Simulation summary

## Mg2Ge3O8 [C2/m]
r²SCAN results
computed E_g (direct): 4.46 eV

## NaAlSe2 [I4/mcm]
HSE06 results
computed E_g (direct): 3.50 eV

## zinc-blende AlAs [F-43m]
r2SCAN+rVV10 results
maximum directional lattice thermal conductivity at 300 K from the Boltzmann transport equation with r2SCAN: 100.20 W m⁻¹ K⁻¹

## Cu2ZnGeSe4 [Pmn21], temperature: 300
Boltzmann equation in PET-MAD, on a structure that the potential relaxed and DFT didn't results
MLIP-BTE ⟨κ_lat⟩ at 300 K: 5.00 W m⁻¹ K⁻¹
κ_L along the highest-κ_L direction (BTE, MLIP, 300 K): 5.18 W m⁻¹ K⁻¹
lattice thermal conductivity along the least conductive direction at 300 K (BTE, machine-learned potential): 4.76 W m⁻¹ K⁻¹
highest-to-lowest directional ratio of lattice thermal conductivity κ_l at 300 K obtained by solving the BTE with a machine learning potential (MLP): 1.09
mean phonon thermal conductivity κ_ph at 300 K for isotopically pure material (Boltzmann transport, machine-learned force field): 5.05 W m⁻¹ K⁻¹
average phonon linewidth-to-frequency ratio at 300 K from the Boltzmann transport equation with a machine-learned interatomic potential: 2.70 %
experiment: Cu2ZnGeSe4 (phase not stated): thermal conductivity = 3.21 W/(m K) (300 K)